Simulation summary

compound; space group; expt.; theory; remark; ΔHf [eV per atom]
trigonal LaSc; P-3m1, no. 164; -; PBEsol; -; 0.07
orthorhombic GeSSeSn; Pmmn, no. 59; -; PBEsol; -; -0.35
cubic AlPtSi; F-43m, no. 216; -; PET-MAD-S 1.6 (machine-learned potential); -; -0.80
rhombohedral B4GaN4P; R3m, no. 160; -; LDA; doubtful: it includes the strain energy of another functional's geometry; -0.75
orthorhombic Ba2LiO3; Immm, no. 71; -; HSE06; -; -1.92
tetragonal AgAlSnTe4; I-4, no. 82; -; LDA; -; -0.23
tetragonal Cu4HfY; P4/mmm, no. 123; -; rev-vdW-DF2; -; -0.17
tetragonal Al4CO4; I-4, no. 82; Al4CO4 (phase not stated): formation enthalpy = -557.8 kcal/mol (298 K, critically assessed value); LDA; -; -2.50
MgWS4; C2/c; -; rVV10; -; -0.82
monoclinic CdS2Se2Zn3; Pm, no. 6; -; r²SCAN; -; -0.87
tetragonal Nb2Ni2RuTi; I4/mmm, no. 139; -; PBEsol; -; -0.29
orthorhombic CdP2; -; -; BEEF-vdW; -; -0.12
orthorhombic C2N4NbZr5; Amm2, no. 38; -; HSE06; doubtful: it includes the strain energy of another functional's geometry; -1.04
trigonal HfSe3SnTe; P3m1, no. 156; -; rVV10; -; -0.66
Zr2PdAuCu2In2; P-4m2; -; PBEsol; -; -0.46
tetragonal Ga2Ni3W; P4/mmm, no. 123; -; PET-OMat-S (machine-learned potential); -; -0.21